Simulation summary

When the aqueous oxidation of the Si-H bond of Si(OSiH3)3-H (a cluster model of silicon's native oxide) by peracetic acid with HF (3 further explicit waters, etchant at 1 mol/L, its parts already together, multistep oxidation) is calculated with PBE0-D3(BJ)/SMD//B3LYP-D4 (remark: this method missed its lab check), the Gibbs free energy of the reactant complex relative to the separated reactants at 25 °C is 30.7 kJ/mol, the ΔG(separated reactants → intermediate adduct) at 25 °C is 71.1 kJ/mol, the Gibbs energy of the second transition state relative to the separated reactants (H-O forms, Si-H breaks, O-O breaks and 2 H transfers, 25 °C) is 96.1 kJ/mol and the G(product complex) − G(separated reactants) at 25 °C is -428.5 kJ/mol.

We ran PBE0-D3(BJ)/SMD//B3LYP-D4 on Zn-O bond cleavage in Zn(OH)(H$_{2}$O)$_{2}$-OIn(OH)$_{2}$(H$_{2}$O) (a cluster model for In, Ga, Zn or Sn oxides such as IGZO or ITO) by aqueous HF (pathway with the entering group first bound to the metal, at 1 M etchant with 3 more explicit waters) (remark: this method missed its lab check; includes the metal's uptake of water; the metal may hold too few waters; forms with a further bridge, which can be much lower, were left out) and found that its Gibbs free energy of the reactant complex relative to the separated reactants at 25 °C is -26.9 kJ/mol, its ΔG of TS1 for Zn-F bond formation at 25 °C with respect to the separate reactants is -14.2 kJ/mol, its Gibbs energy with respect to the infinitely separated reactants of the intermediate with the bond intact and a new group other than water coordinated to the metal at 25 °C is -36.6 kJ/mol, its G$_{rel}$(TS2) at 25 °C (Zn–O bond rupture, isolated reactants = 0) is -5.7 kJ/mol and its G(product complex) − G(separated reactants) at 25 °C is -23.1 kJ/mol.

We ran r²SCAN-D4/SMD//B3LYP-D4 on the oxidative attack of aqueous H$_{2}$O$_{2}$, accompanied by the F⁻ ion, on the Ge–Si bond of the SiGe model cluster Ge(SiH$_{3}$)(OH)$_{2}$-SiH$_{3}$ (3 extra explicit H2O, preassociated etchant at 1 mol/L, multistep oxidation) (remark: this method missed its lab check) and found that its Gibbs free energy of the reactant complex relative to the separated reactants at 25 °C is 7.8 kJ/mol, its Gibbs free energy of the first intermediate (bond intact) relative to the separated reactants at 25 °C is 6.6 kJ/mol, its Gibbs energy of the second transition state relative to the separated reactants (Si-O forms, Ge-Si breaks and H transfer, 25 °C) is 37.7 kJ/mol, its G$_{rel}$ of Int2 (bond cleaved without replacement, T = 25 °C, isolated reactants as zero) is 10.4 kJ/mol, its Gibbs free energy of TS3 (Si-F bond cleavage) relative to the separated reactants at 25 °C is 55.9 kJ/mol and its Gibbs energy of the third intermediate relative to the separated reactants (with the bond broken and nothing in its place, 25 °C) is 31.8 kJ/mol.

We ran ωB97M-V/SMD//B3LYP-D4 on the aqueous cleavage of the Si-N bond of SiF3-NHSiH3 (a cluster model of silicon nitride) by OH⁻ (3 further explicit waters, etchant at 1 mol/L, associative path) (remark: this method missed its lab check) and found that its Gibbs free energy of the reactant complex relative to the separated reactants at 25 °C is 6.5 kJ/mol, its Gibbs free energy of the first transition state (Si-O bond formation and H transfer) relative to the separated reactants at 25 °C is 34.0 kJ/mol, its Gibbs free energy at 25 °C of adduct intermediate Int1 referenced to the infinitely separated reactants is -76.9 kJ/mol, its Gibbs free energy of the second transition state (H transfer) relative to the separated reactants at 25 °C is -12.5 kJ/mol, its Gibbs free energy of the second intermediate (adduct) relative to the separated reactants at 25 °C is -18.7 kJ/mol and its relative Gibbs energy of intermediate 3 (adduct, 25 °C, separated reactants = 0) is -43.1 kJ/mol.

When the aqueous cleavage of the Si-Si bond of Si(OH)3-SiH3 (a cluster model of silicon) by HF2⁻ (no further explicit waters, etchant at 1 mol/L, associative path) is calculated with ωB97M-V/C-PCM//B3LYP-D4 (remark: this method missed its lab check; with so few waters the separated reactants lie too high, so the etchant seems too reactive), the Gibbs free energy of the reactant complex relative to the separated reactants at 25 °C is -6.1 kJ/mol, the ΔG of TS1 for Si-F bond formation at 25 °C with respect to the separate reactants is 27.2 kJ/mol, the ΔG(separated reactants → intermediate adduct) at 25 °C is 11.5 kJ/mol, the second transition-state free energy at 25 °C for silicon–silicon bond cleavage with 2 hydrogen transfers, referenced to infinitely separated reactants is 31.5 kJ/mol and the G(product complex) − G(separated reactants) at 25 °C is -104.1 kJ/mol.

When the aqueous cleavage of the Si-O bond of Si(CH3)2-O in the ring Si(CH3)2O(SiH2O)2 (a cluster model of a low-k organosilicate) by HF (3 further explicit waters, etchant at 1 mol/L, associative path) is calculated with r²SCAN-D4/SMD//B3LYP-D4 (remark: this method missed its lab check), the Gibbs free energy of the reactant complex relative to the separated reactants at 25 °C is 31.8 kJ/mol, the ΔG(separated reactants → intermediate adduct) at 25 °C is 84.4 kJ/mol and the G(product complex) − G(separated reactants) at 25 °C is 1.8 kJ/mol.

We ran ωB97M-V/SMD//B3LYP-D4 on the aqueous cleavage of the Si-N bond of Si(NH2)-NH at a corner of the cage Si4(NH)6, whose other corners bear H (a cluster model of silicon nitride) by water (helped by H3PO4) (3 further explicit waters, etchant at 1 mol/L, associative path) (remark: this method missed its lab check) and found that its Gibbs free energy of the reactant complex relative to the separated reactants at 25 °C is -4.1 kJ/mol, its ΔG of TS1 for Si-O bond formation at 25 °C with respect to the separate reactants is 10.9 kJ/mol, its ΔG(separated reactants → intermediate adduct) at 25 °C is -1.0 kJ/mol, its Gibbs energy of the Si–N cleavage/H-transfer transition state TS2 at 25 °C relative to the reactants at infinite separation is -0.9 kJ/mol and its G(product complex) − G(separated reactants) at 25 °C is -99.5 kJ/mol.

When the aqueous cleavage of the Hf-O bond of Hf(OH)3-OZr(OH)3 (a cluster model of doped or mixed HfO2) by OH⁻ (3 extra explicit H2O, [etchant] = 1 M, hydrolysis pathway) is calculated with ωB97M-V/C-PCM//B3LYP-D4 (remark: this method missed its lab check; includes the metal's uptake of water; the metal may hold too few waters; forms with a further bridge, which can be much lower, were left out), the Gibbs free energy of the reactant complex relative to the separated reactants at 25 °C is -157.4 kJ/mol, the ΔG(separated reactants → TS) at 25 °C for Hf–O rupture is -93.4 kJ/mol and the G(product complex) − G(separated reactants) at 25 °C is -129.8 kJ/mol.